DFT results

crystal	symmetry	theory	result
trigonal RuKIO6	P312, no. 149	r²SCAN	site moments (Ru) 1.15 μB; site moments (O) 0.07 μB
hexagonal Pd3Ni	P63/mmc, no. 194	r²SCAN	site moments (Ni) 1.24 μB; site moments (Pd) 0.32 μB
rhombohedral MgCe3K3Se8	R-3m, no. 166	r2SCAN+rVV10	site moments (Ce) 0.42 μB
triclinic PaHgTl2Br6	P1, no. 1	r2SCAN+rVV10	site moments (Pa) 0.96 μB
rhombohedral AgZr2C	R-3m, no. 166	r²SCAN	site moments (Zr) 0.08 μB; site moments (Ag) 0.07 μB
orthorhombic Ir5MnSc6	Cmmm, no. 65	r²SCAN	site moments (Mn) 4.03 μB
monoclinic CuAgCsCl4	P21/m, no. 11	r2SCAN+rVV10	site moments (Ag) 0.12 μB; site moments (Cu) 0.52 μB
tetragonal Ag2PtPd9	P4/mmm, no. 123	r²SCAN	site moments (Pt) 0.41 μB